First-principles data

Compound, Symmetry, Case, Theory, Remark, Result
As2In4PSb, I-42m, "(100) surface plane, 12.3 Å thick film", DFT (LDA), doubtful: it includes the strain energy of another functional's geometry, specific surface energy 0.96 J m⁻²
AgTaZr, P4/nmm, "(100) surface plane, 8.5 Å thick film", TASK, -, E_vac − E_F 3.05 eV
LaTaO4, Cmc21, "Cu substituting for Ta, 1 in 4", DFT-PBEsol, -, substitution energy E_sub 11.54 eV
TaW3S5Te3, Pm, "neutral Ta-on-Te antisite (site 2 of 3), 24-atom cell", rVV10, -, density of states within about 0.4 eV of the Fermi energy 0.193 states/eV per atom
Fe3Al, Fm-3m, "Hg substituting for Al, 1 in 8", DFT (LDA), -, density of states within about 0.4 eV of the Fermi energy 1.118 states/eV per atom; spin polarisation of the electronic states near the Fermi level -27.70 %; total spin magnetic moment of the cell 47.87 Bohr magnetons; maximum site-projected spin moment 2.387 Bohr magnetons
BInZr3, Pm-3m, "neutral vacant zirconium site (VZr), 35-atom supercell, referenced to the pure elements", DFT-PBEsol, -, formation enthalpy 3.54 eV
HgPF6Br, P1, -, HSE06+D3, -, average electron effective mass 0.46 m_0
B2Ta3, P4/mbm, "silver-for-tantalum substitution (AgTa) (6-fold site), 1 in every 24 substituted", HSE12s, -, density of states within about 0.4 eV of the Fermi energy 0.245 states/eV per atom
IrNiCu2, P4mm, "(110) surface, 3.7 Å film", HSE12s, doubtful, E_vac − E_F 4.82 eV
Al2Co5Ti3, P4/mmm, "(110) surface plane, 6.2 Å thick film", DFT (r2SCAN), doubtful, specific surface energy 2.31 J m⁻²
Ca6ZnAl, I4/mmm, "(100) surface, 5.3 Å film", r2SCAN+rVV10, doubtful: it includes the strain energy of another functional's geometry, specific surface energy 0.63 J m⁻²
Cs2NiPt2Se4, Fmmm, "(110) surface plane, 5.7 Å thick film", DFT (r2SCAN), -, mean nearest-neighbor separation 2.611 Å; height difference between the highest and lowest nuclei in the film 3.926 Å; separation of the closest pair of atoms 2.309 Å
CdPb3S4, Imm2, "(100) surface plane, 8.1 Å thick film", HSE12+SOC, doubtful: it includes the strain energy of another functional's geometry, specific surface energy 0.15 J m⁻²
K2As3, Fmmm, "neutral K vacancy (10-fold site), 30-atom cell, K-rich", vdW-DF-cx, doubtful: it includes the strain energy of another functional's geometry, formation enthalpy 2.28 eV
FeK2O6Ti, P4mm, -, DFT-PBEsol, -, density of states within about 0.4 eV of the Fermi energy 0.291 states/eV per atom; spin polarisation of the electronic states near the Fermi level 19.43 %; maximum site-projected spin moment 1.910 Bohr magnetons
C2F6MgO6S2, R-3, "free-standing 2D crystal, 2L", HSE06+D3, -, average electron effective mass 0.94 m_0